{"compound": "m-HfO2", "system": "Ti_Hf–Zr_Hf pair, charge -1, spin 1/2, about C1 symmetry, nucleus: O with 2 Hf at 2.03 to 2.04 Å and 1 Ti at 2.06 Å, 2.06 Å from the atom with the most spin", "method": "HSE06", "¹⁷O isotropic hyperfine coupling constant [MHz]": 2.86, "¹⁷O anisotropic hfi parameter (A∥ − a)/2 [MHz]": -1.03, "¹⁷O CQ [MHz]": 0.64, "EFG asymmetry parameter η": 0.78, "net spin within the atom's Voronoi cell [electrons]": -0.001, "PAW-sphere p spin population of the atom [electrons]": -0.007}
{"compound": "copper on the indium site near the interface of a-HfO2 on a-In2O3", "system": "distance from interface 1 into the amorphous In2O3: 3.2 Å", "method": "r²SCAN", "remark": "one site in one model; one charge is only metastable; the glass itself may hold the carrier; includes a wider rearrangement of the stack; involves a charge at which the stack's own anions bond to each other", "+4/+3 CTL referenced to the VBM of amorphous In2O3 [eV]": -0.06, "+3/+2 CTL referenced to the VBM of amorphous In2O3 [eV]": -0.37, "+2/+1 CTL referenced to the VBM of amorphous In2O3 [eV]": 1.19, "+1/0 CTL referenced to the VBM of amorphous In2O3 [eV]": -0.12}
{"compound": "a free-standing (-111) film of 6 cation layers cut from monoclinic (P21/c) Hf0.5Zr0.5O2", "system": "Hf and Zr in alternate planes, with 2 H2O taken up on each face, doped with 1 La for Hf and 1 interstitial H per 44 Å² cell, dopants in the second cation layer at the face with the higher vacuum level before doping", "method": "r2SCAN+rVV10", "remark": "this method missed its lab check", "dopant segregation energy (mid-film reference, negative when segregation is favored) [eV per La]": 0.010}
{"compound": "Si3Ge:O (P-4m2, [O] = 7.5×10²⁰ cm⁻³, 6.25% of Ge sites)", "system": "ordered alloy, periodic array of neutral dopants, at the undoped r2SCAN lattice, site symmetry mm2, no spin-orbit coupling", "method": "HSE06 on r2SCAN geometries", "remark": "not checked against measurements", "CB group velocity divided by that of the pristine host, corrected for supercell folding and taken at the level one electron per impurity atom would reach": 0.89, "Bloch character of the unfolded conduction band at the filling level for one electron per dopant atom [%]": 81, "O-projected weight of the conduction band at the EF expected for one electron per dopant [%]": 1.6, "site-projected conduction-band weight (replaced atom, before doping, at the level reached with one electron per dopant) [%]": 1.7}
{"compound": "interstitial Sn impurity in hydrogenated silicon carbonitride dielectric (amorphous SiCN:H, [H] = 21 at.%)", "system": "q = +4, midgap Fermi level, mean over the most stable site in each supercell", "method": "PBEsol on r2SCAN geometries", "remark": "not checked against measurements; the glass is a bond-switching model; charge or spin leaves the guest in some cells; the guest binds to a flaw of the glass in some cells", "E_sol vs. bulk Sn [eV]": 4.70, "incorporation energy relative to an isolated Sn atom [eV]": 1.14}
{"compound": "Ru", "space_group": "P6_3/mmc", "system": "cleavage fracture on a (0001) plane decorated with Rh_Ru substitutional defects, Rh coverage 3.95 atoms nm⁻² or 1 per 4 primitive 1×1 cells, no net cell charge, cleavage through a 2.13 Å interlayer gap, Rh on the relaxed free surface after separation", "method": "r²SCAN", "Rh Bader charge [e]": -0.26, "shortest Rh-Ru interatomic distance [Å]": 2.614, "height of rhodium relative to the outermost substrate atom [Å]": 0.06}
{"compound": "GeS2 with an amorphous structure", "system": "one triplet O2 molecule, closest guest–host pair O···S at 2.94 Å, in one cell's bottleneck centred 2.42 Å from the nearest atom of the glass without the guest", "method": "rev-vdW-DF2 on r2SCAN+rVV10 geometries", "remark": "not checked against measurements; a learned potential made the glass; the search can miss sites where the gas takes an electron or reacts; the top is approximate, as no saddle converged", "permeation energy barrier ΔE_perm (top of the easiest pathway through the glass, with the free gas as zero) [eV]": 0.36, "diffusion barrier (highest point on the lowest-barrier path through the glass, relative to the lowest-energy site) [eV]": 0.60}
{"compound": "monoclinic ZrO2", "space_group": "P21/c", "system": "Ge on Zr's site next to Hf on Zr's site, charge 0, atom: O with 1 Ge at 1.86 Å, 1 Zr at 2.08 Å and 1 Hf at 2.17 Å, 1.9 Å from the defect", "method": "r²SCAN", "net Bader charge on O in the ground state [e]": -1.30, "change in O Bader charge relative to the perfect crystal [e]": 0.00}
{"compound": "indium zinc oxide (amorphous, 1 In per 2 Zn)", "system": "O atom (bonded to 1 In and 3 Zn; 2.72 Å from the defect) at an O vacancy holding one H (charge +1; as H on metal; the missing O was bonded to 1 In and 3 Zn; nearest metals Zn at 1.7 Å, In at 1.9 Å, Zn at 2.2 Å, Zn at 2.7 Å and In at 3.3 Å)", "method": "LAK on r2SCAN geometries", "remark": "such values missed their lab check; a learned potential made the glass", "¹⁷O quadrupole coupling C_Q (eQV_zz/h) [MHz]": -3.44}
{"compound": "LaAlO3 with an amorphous structure", "system": "one H2O molecule, lowest-energy interstitial site of one cell, centre 2.27 Å from the nearest pristine host atom, shortest contact with the host H···O 1.53 Å", "method": "PBE0-D3(BJ) on r2SCAN+rVV10 geometries", "remark": "not checked against measurements; a learned potential made the glass; for the intact gas, which may also react with the glass", "incorporation energy relative to the isolated gas species (negative if bound) [eV]": -1.09}
{"compound": "wurtzite GaN with Ca on 16.7% of the cation sites and Zr on 16.7% of the cation sites", "system": "(0001) film at +2% biaxial strain, one quasi-random Ga32Ca8Zr8N48 cell, uniform polarization reversal through the layered hexagonal structure", "method": "r2SCAN+rVV10", "volume per cation site (TS) [Å³]": 24.57, "c/a ratio at the transition state": 1.415, "theoretical E_gap (at the transition state) [eV]": 1.59}
{"compound": "La2Si2O7 with an amorphous structure", "system": "reaction La-O + CH3OH → La-OCH3 + H-O of one molecule with one La-O bond, at one 2.51 Å bond picked as typical, with the attacked La bonded to 7 O, and the leaving O to 1 Si and 2 La at angles of 97° and 136° to the bond, before the molecule comes", "method": "r2SCAN+rVV10", "remark": "a learned potential made the glass", "Bader charge on the attacked La atom [e]": 2.21, "leaving O Bader charge [e]": -1.54}